Simulation summary

crystal, space group, case, functional, remark, result
ZnInGaO4, No. 160, "P dopant on an O site (PO), ordered approximation, O position with 3 Ga + 1 Zn in the first coordination shell, net defect charge -1", DFT (PBEsol), its small supercell probably lowers the symmetry, nearest-neighbor P–Ga distance (3 Ga atoms) 2.17 Å; k_stretch(P–Ga) for the 3 nearest Ga atoms 13.2 eV/Å²; dNN(P–In) 2.49 Å; P–In stretching force constant for the nearest In atom 7.2 eV/Å²; dNN(P–Zn) 2.87 Å; P–Zn stretching force constant for the nearest Zn atom -0.2 eV/Å²
zinc-blende GaSb, -, "P dopant on a Sb site (PSb), neutral charge state", DFT (r2SCAN), -, nearest-neighbor P–Ga distance (4 Ga atoms) 2.44 Å; k_stretch(P–Ga) for the 4 nearest Ga atoms 4.5 eV/Å²
zinc-blende GaAs, -, "P at an interstitial site (P_i), q = +1", DFT (r2SCAN), -, dNN(P–Ga) 2.24 Å; P–Ga stretching force constant for the nearest Ga atom 12.2 eV/Å²; nearest-neighbor P–As distance (2 As atoms) 2.32 Å; k_stretch(P–As) for the 2 nearest As atoms 7.5 eV/Å²; d(P–Ga) for the 2nd–3rd nearest Ga atoms 3.01 Å; radial force constant kr between P and each of the 2nd to 3rd closest neighbouring Ga atoms 1.0 eV/Å²
zinc-blende GaP, -, -, hybrid DFT (HSE06), -, nearest-neighbor P–Ga distance (4 Ga atoms) 2.37 Å; k_stretch(P–Ga) for the 4 nearest Ga atoms 6.7 eV/Å²